Simulation summary

TM predicts that GdCu2 (space group Fd-3m) has a magnetic moment per atom of 2.5 μB per atom.